Simulation summary

PET-OMAD-S (machine-learned potential) run on Mg2PdAl (P6_3/mmc, #194) finished: formation enthalpy = -0.50 eV atom⁻¹
rVV10 run on Pt3TiTeSe7 (Cm, #8), ultrathin sheet, 1L nanosheet finished: formation enthalpy = -0.36 eV atom⁻¹
r2SCAN meta-GGA run on Zn4As7P (P1) finished: formation enthalpy = -0.23 eV atom⁻¹
r2SCAN+D3(BJ) run on K2PdF3Br (Amm2, #38) finished: formation enthalpy = -2.17 eV atom⁻¹
r2SCAN+SOC run on NiAs-type ScTe (remark: doubtful: it includes the strain energy of another functional's geometry) finished: formation enthalpy = -1.35 eV atom⁻¹
r2SCAN meta-GGA run on MgAg2SiTe4 (I-42m, #121) finished: formation enthalpy = -0.33 eV atom⁻¹
GGA-PBEsol run on K7RbPd4S4Se4 (P1, #1) finished: formation enthalpy = -0.91 eV atom⁻¹
LAK run on Ba2Sr2IrS6 (R32, #155) finished: formation enthalpy = -1.79 eV atom⁻¹
HSE06 hybrid DFT run on CaLa4Te5 (I4/mmm, #139) (remark: doubtful: it includes the strain energy of another functional's geometry) finished: formation enthalpy = -1.81 eV atom⁻¹
GGA-PBEsol run on Ca3Hg2As2P2 (Cm, #8) finished: formation enthalpy = -0.73 eV atom⁻¹
GGA-PBEsol run on CaMgSe2 (Amm2) finished: formation enthalpy = -1.53 eV atom⁻¹
PET-OMAD-S (machine-learned potential) run on Cd2MgHg3Zn2S8 (C2, #5) finished: formation enthalpy = -0.61 eV atom⁻¹
HSE06 hybrid DFT run on Ta2Nb5 (R-3m) (remark: doubtful: it includes the strain energy of another functional's geometry) finished: formation enthalpy = 0.00 eV atom⁻¹
GGA-PBEsol run on Zr6FeAs2 (P-62m, #189) finished: formation enthalpy = -0.76 eV atom⁻¹
DFT-LDA run on TiAl3-type TaNi3 (remark: doubtful: it includes the strain energy of another functional's geometry) finished: formation enthalpy = -0.39 eV atom⁻¹
GGA-PBEsol run on La5Ga2 (Ibam) finished: formation enthalpy = -0.34 eV atom⁻¹